wurtzite zinc oxide (P6_3mc, #186), sodium at an interstitial site, +1 charge state, excluding phonon scattering by free carriers, isotropic average by PBEsol (partly with r2SCAN force constants) + T-matrix and Boltzmann transport (remark: the same calculation in r2SCAN missed its lab check on dopants that give free carriers; the defect's scattering is probably a little low) → threshold defect concentration (lowering the lattice thermal conductivity at 300 K by 10%) 2.2e+19 cm⁻³, threshold defect concentration (lowering the lattice thermal conductivity at 300 K by 50%) 3.1e+20 cm⁻³
beta-gallium(III) oxide, nitrogen at an interstitial site, charge q = 0, spin moment 1 μB, orientationally averaged by r2SCAN + T-matrix and Boltzmann transport (remark: this method missed its lab check; leaves out scattering by the defect's spin or reorientation) → threshold defect concentration (lowering the lattice thermal conductivity at 300 K by 10%) 8.4e+19 cm⁻³